{"compound": "Cs₂NaIrI₆", "space_group": "P3̄m1", "system": "element: Cs", "method": "a learned potential, harmonic, on a structure that the potential relaxed and DFT didn't", "lowest zone-center optical phonon frequency (MLIP, imaginary shown as negative) [1/cm]": 31, "ML-potential frequency of the top Gamma-point phonon excluding the LO shift [1/cm]": 203, "phonon ω_min over cell-doubling q (ML potential, < 0 if imaginary) [1/cm]": 10, "frequency of the most unstable phonon mode with a machine-learned interatomic potential (negative, or 0 if all modes are stable) [1/cm]": 0, "maximum phonon frequency (machine-learning potential) [1/cm]": 212, "⟨ω_ph⟩ (ML potential) [1/cm]": 89}
{"compound": "ScPd₂Ga", "space_group": "Fm3̄m", "method": "a learned potential, harmonic, on a structure that the potential relaxed and DFT didn't", "lowest zone-center optical phonon frequency (MLIP, imaginary shown as negative) [1/cm]": 99, "ML-potential frequency of the top Gamma-point phonon excluding the LO shift [1/cm]": 246, "phonon ω_min over cell-doubling q (ML potential, < 0 if imaginary) [1/cm]": 37, "frequency of the most unstable phonon mode with a machine-learned interatomic potential (negative, or 0 if all modes are stable) [1/cm]": -10, "maximum phonon frequency (machine-learning potential) [1/cm]": 262}
{"compound": "K2S", "space_group": "Fm-3m", "system": "element: K", "method": "a learned potential, harmonic, on a structure that the potential relaxed and DFT didn't", "lowest zone-center optical phonon frequency (MLIP, imaginary shown as negative) [1/cm]": 133, "ML-potential frequency of the top Gamma-point phonon excluding the LO shift [1/cm]": 178, "phonon ω_min over cell-doubling q (ML potential, < 0 if imaginary) [1/cm]": 69, "frequency of the most unstable phonon mode with a machine-learned interatomic potential (negative, or 0 if all modes are stable) [1/cm]": 0, "maximum phonon frequency (machine-learning potential) [1/cm]": 234, "⟨ω_ph⟩ (ML potential) [1/cm]": 132}
{"compound": "CaGdOsH6", "space_group": "F-43m", "system": "element: H", "method": "a learned potential, harmonic, on a structure that the potential relaxed and DFT didn't", "lowest zone-center optical phonon frequency (MLIP, imaginary shown as negative) [1/cm]": 123, "ML-potential frequency of the top Gamma-point phonon excluding the LO shift [1/cm]": 1836, "phonon ω_min over cell-doubling q (ML potential, < 0 if imaginary) [1/cm]": 73, "frequency of the most unstable phonon mode with a machine-learned interatomic potential (negative, or 0 if all modes are stable) [1/cm]": 0, "maximum phonon frequency (machine-learning potential) [1/cm]": 1836, "⟨ω_ph⟩ (ML potential) [1/cm]": 765}
{"compound": "Li6B3Sb", "space_group": "C2/m", "method": "a learned potential, harmonic, on a structure that the potential relaxed and DFT didn't", "lowest zone-center optical phonon frequency (MLIP, imaginary shown as negative) [1/cm]": 25, "ML-potential frequency of the top Gamma-point phonon excluding the LO shift [1/cm]": 1411, "phonon ω_min over cell-doubling q (ML potential, < 0 if imaginary) [1/cm]": 21, "frequency of the most unstable phonon mode with a machine-learned interatomic potential (negative, or 0 if all modes are stable) [1/cm]": 0, "maximum phonon frequency (machine-learning potential) [1/cm]": 1500, "⟨ω_ph⟩ (ML potential) [1/cm]": 363}
{"compound": "YSbF₆", "space_group": "I4₁md", "method": "a learned potential, harmonic, on a structure that the potential relaxed and DFT didn't", "lowest zone-center optical phonon frequency (MLIP, imaginary shown as negative) [1/cm]": -27, "ML-potential frequency of the top Gamma-point phonon excluding the LO shift [1/cm]": 575, "phonon ω_min over cell-doubling q (ML potential, < 0 if imaginary) [1/cm]": -66, "frequency of the most unstable phonon mode with a machine-learned interatomic potential (negative, or 0 if all modes are stable) [1/cm]": -66, "maximum phonon frequency (machine-learning potential) [1/cm]": 576}
{"compound": "NaCa₄B₃O₉", "space_group": "C2", "method": "a learned potential, harmonic, on a structure that the potential relaxed and DFT didn't", "lowest zone-center optical phonon frequency (MLIP, imaginary shown as negative) [1/cm]": 108, "ML-potential frequency of the top Gamma-point phonon excluding the LO shift [1/cm]": 1312, "phonon ω_min over cell-doubling q (ML potential, < 0 if imaginary) [1/cm]": 69, "frequency of the most unstable phonon mode with a machine-learned interatomic potential (negative, or 0 if all modes are stable) [1/cm]": 0, "maximum phonon frequency (machine-learning potential) [1/cm]": 1419, "⟨ω_ph⟩ (ML potential) [1/cm]": 477}
{"compound": "GaAsH₂Br₂", "space_group": "C222₁", "method": "a learned potential, harmonic, on a structure that the potential relaxed and DFT didn't", "lowest zone-center optical phonon frequency (MLIP, imaginary shown as negative) [1/cm]": 30, "ML-potential frequency of the top Gamma-point phonon excluding the LO shift [1/cm]": 2307, "phonon ω_min over cell-doubling q (ML potential, < 0 if imaginary) [1/cm]": 13, "frequency of the most unstable phonon mode with a machine-learned interatomic potential (negative, or 0 if all modes are stable) [1/cm]": 0, "maximum phonon frequency (machine-learning potential) [1/cm]": 2308, "⟨ω_ph⟩ (ML potential) [1/cm]": 471}
{"compound": "K2Hg6Te3S4", "space_group": "P-421m", "system": "element: K", "method": "a learned potential, harmonic, on a structure that the potential relaxed and DFT didn't", "lowest zone-center optical phonon frequency (MLIP, imaginary shown as negative) [1/cm]": -7, "ML-potential frequency of the top Gamma-point phonon excluding the LO shift [1/cm]": 279, "phonon ω_min over cell-doubling q (ML potential, < 0 if imaginary) [1/cm]": 4, "frequency of the most unstable phonon mode with a machine-learned interatomic potential (negative, or 0 if all modes are stable) [1/cm]": -7, "maximum phonon frequency (machine-learning potential) [1/cm]": 282}
{"compound": "Ti₄NbC₄N", "space_group": "R3̄m", "method": "a learned potential, harmonic, on a structure that the potential relaxed and DFT didn't", "lowest zone-center optical phonon frequency (MLIP, imaginary shown as negative) [1/cm]": 134, "ML-potential frequency of the top Gamma-point phonon excluding the LO shift [1/cm]": 714, "phonon ω_min over cell-doubling q (ML potential, < 0 if imaginary) [1/cm]": 74, "frequency of the most unstable phonon mode with a machine-learned interatomic potential (negative, or 0 if all modes are stable) [1/cm]": 0, "maximum phonon frequency (machine-learning potential) [1/cm]": 731, "⟨ω_ph⟩ (ML potential) [1/cm]": 437}
{"compound": "Hf₂TiGeO₈", "space_group": "I4̄", "method": "a learned potential, harmonic, on a structure that the potential relaxed and DFT didn't", "lowest zone-center optical phonon frequency (MLIP, imaginary shown as negative) [1/cm]": 135, "ML-potential frequency of the top Gamma-point phonon excluding the LO shift [1/cm]": 813, "phonon ω_min over cell-doubling q (ML potential, < 0 if imaginary) [1/cm]": 44, "frequency of the most unstable phonon mode with a machine-learned interatomic potential (negative, or 0 if all modes are stable) [1/cm]": 0, "maximum phonon frequency (machine-learning potential) [1/cm]": 904, "⟨ω_ph⟩ (ML potential) [1/cm]": 410}
{"compound": "ZrRh6SiB3", "space_group": "P-6m2", "method": "a learned potential, harmonic, on a structure that the potential relaxed and DFT didn't", "lowest zone-center optical phonon frequency (MLIP, imaginary shown as negative) [1/cm]": 42, "ML-potential frequency of the top Gamma-point phonon excluding the LO shift [1/cm]": 454, "phonon ω_min over cell-doubling q (ML potential, < 0 if imaginary) [1/cm]": -41, "frequency of the most unstable phonon mode with a machine-learned interatomic potential (negative, or 0 if all modes are stable) [1/cm]": -41, "maximum phonon frequency (machine-learning potential) [1/cm]": 475}